DFT results

rev-vdW-DF2 on r2SCAN+rVV10 geometries predicts that single Fe atom on freestanding GaS monolayer with one S vacancy in the top S layer (remark: not checked against measurements; leaving the opening costs more) has a barrier to cross the sheet from its most stable binding site of 2.81 eV.
r2SCAN meta-GGA gives a missing O atom near the interface of SiO₂ with 4H-SiC(112̄0) (site in the amorphous SiO₂ film, 4.9 Å off interface 1, CN = 2 (Si)) (remark: one site in one model; a metastable level in HSE06; not converged with the cell's size; the same calculation in HSE06 missed its lab check) a (+2/+1) charge transition level above the VBM of 4H-SiC of 1.78 eV.
r2SCAN meta-GGA predicts that substitutional Sb on the Si site at the CSL interface of B20-type CoSi(001) against O-terminated α-quartz SiO₂(0001) (areal solute density 1/1.54 nm⁻², commensurate 8:7 surface cells, θ = 0°, ε(SiO₂) = 2.9%, 1.8%) (remark: not checked against measurements; an idealized interface, with no sites tried inside the SiO2; the partner has distorted; the host has moments that may be an artifact; the interface was relaxed in a higher electronic state; the conductor would break within itself first; the fracture surfaces are metastable; the bare oxygen-rich face may have a lower form) has a free-surface segregation energy from a substitutional site in bulk CoSi (negative if bound), solute on the CoSi fracture surface of -3.90 eV.
scalar-relativistic Hartree-Fock predicts that an isolated neutral He–Pd atom pair (lowest state identified, atoms colliding head-on, vs. initial relative kinetic energy) (remark: not checked against measurements) has a minimum approach distance at an energy of 1 eV of 1.629 Å, a minimum approach distance at an energy of 3 eV of 1.354 Å, a minimum approach distance at an energy of 10 eV of 1.092 Å, a minimum approach distance at an energy of 30 eV of 0.860 Å, a minimum approach distance at an energy of 100 eV of 0.622 Å and a minimum approach distance at an energy of 300 eV of 0.4409 Å.
HSE06 on r2SCAN geometries gives an O atom (neighbours Ga at 1.84 Å (which has 5 O), Zn at 1.91 Å (4 O), In at 2.13 Å (5 O); 2.62 Å from the defect) at interstitial H (charge -1; as H on metal; nearest metals Zn at 1.8 Å, In at 1.9 Å, Zn at 2.4 Å, In at 3.3 Å and Zn at 3.4 Å) in amorphous indium gallium zinc oxide with an atomic ratio of In:Ga:Zn = 2:1:2 (remark: such values missed their lab check; a learned potential made the glass; usually not the lowest form at this charge) a C_Q (e²qQ/h) of ¹⁷O of 4.25 MHz and an asymmetry parameter η of the electric field gradient tensor of 0.78.
r2SCAN-D4//PBE0-D3(BJ) gives the gas-phase reaction CH3CH(CH3)OH → CH3CHCH2 + H2O (remark: not checked against measurements) an enthalpy of reaction at 298 K of 61.2 kJ/mol.
DFT (PBEsol) predicts that ZrO₂:Mg (Pca2₁, 3.12% cation-site substitution, 1.56% of O sites vacant for charge balance) (ε_biax = +3%, (001) film, one Zr₃₁MgO₆₃ SQS, monodomain, axes: 1 long, 3 along P (P = 0 in fluorite)) (remark: not checked against measurements) has an elastic constant C11 of 162 GPa, an elastic constant C22 of 315 GPa, an elastic constant C33 of 314 GPa, an elastic constant C23 of 96 GPa, an elastic constant C13 of 50 GPa and an elastic constant C12 of 30 GPa.
LAK + Landauer transport gives the CsCl-type NiAl(110) / 11 atomic planes of Ta-terminated rock-salt TaN(111) / CsCl-type NiAl(110) junction (listed from the bottom up, matched at 8:11:8 surface cells, strained by up to 2.4%, each crystal's close-packed rows turned from the last one's by 8° then 8°) (remark: the same calculation in r2SCAN missed its lab check on sharp joins of pure metals; an idealized interface; a layer is distorted or partly rebuilt; a lower structure may exist) an area-normalized resistance of 3.14 fΩ m², a mean electron reflection probability of 76.3 % and a Landauer conductance per unit area of 0.2433 ×10¹⁵ S/m².
ωB97X-D3(BJ) gives gaseous MoO2Cl2(NMe3) (name: dichlorodioxo(trimethylamine)molybdenum) a vibrational zero-point energy of 3.674 eV.
transition-state theory on r2SCAN+rVV10 gives the reaction Mo(NMe2)4 → C8H23MoN4* + H* (by C-H scission; Mo(NMe2)4 = tetrakis(dimethylamido)molybdenum) on bare C54-TiSi2(001) (1.57 nm² cell, gas at 10 Pa) (remark: this method missed its lab check on sticking probabilities; other bonds change too; the slab has a lower form) an Arrhenius activation energy referenced to the adsorbed state at 250 °C of 0.61 eV, a base-10 logarithm of the Arrhenius A factor for reaction from the adsorbed precursor state in s⁻¹ at 250 °C of 12.3, a log10[k(250 °C)/s⁻¹] for the adsorbed precursor state reacting of 6.4, a lg(k_rev/s⁻¹), T = 250 °C of 11.4 and a log10 of the reaction probability at 250 °C of 0.0.
ωB97X-D3(BJ) gives the gas-phase ligand exchange Pt(MeCp)(CH3)3 + Zn(C2H5)2 → Pt(C2H5)(MeCp)(CH3)2 + Zn(C2H5)(CH3) a r(Pt–C) of the reacting bond in the first reactant of 2.05 Å, a Mayer bond index for the Pt-C bond that reacts in the first reactant of 0.95, a Hirshfeld partial charge on the Pt atom of the first reactant of 0.49 e, a length of the reacting Zn–C bond in the second reactant of 1.96 Å, a Mayer bond order (MBO) of the reactive Zn–C bond in the second reactant of 0.97 and a Hirshfeld partial charge on the Zn atom of the second reactant of 0.48 e.
LAK + Boltzmann transport with a constant mean free path predicts that YPdAl [Pnma] (r2SCAN structure, axes b < a < c) (remark: not checked against measurements) has a three-axis average of the transverse orbital MR at a field-mean free path product of 100 T nm of 2.0 %, a three-axis average of the transverse orbital MR at a field-mean free path product of 1000 T nm of 40 %, an orbital LMR at B × MFP = 100 T nm (mean of three axes) of 0.72 % and an orbital LMR at B × MFP = 1000 T nm (mean of three axes) of 12 %.
r2SCAN+rVV10 gives the reaction Hf(MeCp)2Me(OMe) → C14H19HfO* + H* (by C-H scission; Hf(MeCp)2Me(OMe) = methoxo(methyl)bis(methylcyclopentadienyl)hafnium) at a full inhibitor layer of butanethiol (bound by BuSH → C4H9S* + ½ H2; 5.7 per nm²), less one molecule per cell, on clean Ru(0001) (1.57 nm² supercell) (remark: an unconfirmed saddle) a Bader charge of the reacting Ru atom at the transition state of 0.07 e, a Bader charge of the reacting C atom at the transition state of -0.13 e and a Bader charge of the reacting H atom at the transition state of -0.04 e.
collision-limit rate theory on ωB97M-V//ωB97X-D3(BJ) predicts that the gas-phase ligand exchange HfI4 + AlCl3 → HfClI3 + AlCl2I (remark: not checked against measurements; no saddle was found, and the real rate may be far lower) has an upper-bound log₁₀[k∞(100 °C)/(cm³ molec⁻¹ s⁻¹)] of -9.7, an upper-bound log₁₀[k∞(200 °C)/(cm³ molec⁻¹ s⁻¹)] of -9.6, an upper-bound log₁₀[k∞(300 °C)/(cm³ molec⁻¹ s⁻¹)] of -9.6 and an upper-bound log₁₀[k∞(400 °C)/(cm³ molec⁻¹ s⁻¹)] of -9.6.
PBEsol + Landauer transport predicts that the fcc-Cu(111)/P63/mmc-Al₃Ir(112̄0) interface (bottom-to-top order, commensurate at 21:2 surface unit cells, ≤2.6% strain, close-packed directions aligned) (remark: the same calculation in r2SCAN missed its lab check on sharp joins of pure metals; an idealized interface) has an area-normalized resistance of 3.49 fΩ m², an electron reflection coefficient R (mean), bottom Cu side incidence of 84.1 %, a mean electron reflection probability, upper Al₃Ir side of 39.0 % and a Landauer conductance per unit area of 0.1767 ×10¹⁵ S/m².
harmonic transition-state theory on RPBE//rev-vdW-DF2 gives the surface reaction Ta(HBr)NBr* → TaNBr* + HBr* on the N termination of ε-phase TaN(101̄1) a log10(k1/s⁻¹), forward step, T = 200 °C of 11.9, a log10(k1/s⁻¹), forward step, T = 300 °C of 12.1, a log10(k1/s⁻¹), forward step, T = 400 °C of 12.2 and a log10 kb (s⁻¹ per site, unit coverages) at 300 °C of 9.5.